DFT results

Crystal & Symmetry & System & Functional & Result \\
\hline
HfFe4Si3 & #123 & -3% biaxial strain in the (001) plane, other dimensions held & SCAN & computed VBM–CBM gap 0.0 eV \\
In2ScYN4 & #25 & - & PBEsol & Debye temperature from elastic constants 540.2 K \\
BiSAt & #11 & +4.5% uniaxial strain along [100], other dimensions held & LDA & lowest optical phonon frequency at Γ (imaginary shown as negative) 34.02 1/cm \\
Al2Ga2PAs2Sb & P1 & - & r²SCAN+rVV10 & directionally averaged hole effective mass (harmonic mean) 0.211 mₑ \\
Al4GaN5 & R-3m & - & HSE06 & atomic volume 8 Å³ per atom \\
AlZnNi & #47 & - & HSE06 & electronic density of states near the Fermi level (within about 0.2 eV) 0.271 states/eV per atom; Fermi velocity averaged over the Fermi surface 9.821 10⁵ m/s \\
Fe3MnCo4 & #229 & - & MEAM (force field) & S-wave velocity of the polycrystalline material 3.002 km s⁻¹; Debye temperature from elastic constants 443.4 K \\
Bi2MgTe4 & #166 & +3.6% shear strain between [0001] and [1-100] & optB86b-vdW & strain energy Es 3.390 meV/atom; shear stress 0.949 GPa \\